| Formula | Space group | System | Theory | Remark | Result |
|---|---|---|---|---|---|
| MgCdPbZnSe4 | I-4 | +2% uniaxial strain along [110] | HSE06 hybrid DFT | - | theoretical energy gap 1.88 eV |
| InGa3AlSb5 | R3m, No. 160 | - | PET-OMat-S (machine-learned potential) | - | atomic volume 31.4 A^3/atom |
| Rb2NbSeCl5 | I4mm, No. 107 | at 2 GPa | DFT (PBEsol) | doubtful | ε_∞ (isotropic average) 4.357; directionally averaged long-wavelength refractive index 2.087 |
| Mn2P | P4/nmm | - | SevenNet-l3i5 (machine-learned potential) | not the ground state | E_form -0.52 eV atom⁻¹ |
| Y2C electride | - | - | MS2 | doubtful: it includes the strain energy of another functional's geometry | E_form -0.39 eV atom⁻¹ |
| VNbWC3 | I4mm | - | HSE06 hybrid DFT | without LO-TO splitting | highest-frequency Γ mode without LO–TO splitting 781 cm-1 |
| ZrNbN2 | P4/mmm, No. 123 | +2.25% shear strain between [110] and [001] | SevenNet-0 (machine-learned potential) | - | total energy per atom referenced to zero strain 0.632 meV per atom; shear stress component 0.772 GPa |
| Mg5HgS2Se2Te2 | P1, No. 1 | - | DFT (PBEsol) | without LO-TO splitting | highest-frequency Γ mode without LO–TO splitting 338 cm-1 |
| TaNbN | P4/nmm, No. 129 | - | r2SCAN meta-GGA | - | N(E) within ~0.2 eV of E_F 0.527 states/eV per atom; G_VRH 114.6 GPa; Hill-averaged Young's modulus 301.0 GPa; elastic stiffness c11 455.4 GPa; elastic stiffness c12 175.3 GPa; elastic stiffness c13 189.4 GPa |
| BaSr3Mg2SbAs3 | Cm, No. 8 | - | HSE06 hybrid DFT | - | theoretical energy gap 1.37 eV |
| MgZn2Se3 | I-4m2, No. 119 | -3% biaxial strain in the (001) plane | LDA (VWN) | - | theoretical direct gap E_g,dir 1.421 eV |
| Hg3Ga3TeSe2I3 | P31m, No. 157 | - | rVV10 | doubtful: the gap is so narrow that the bands may be inverted | directionally averaged hole effective mass (harmonic mean) 0.323 mₑ |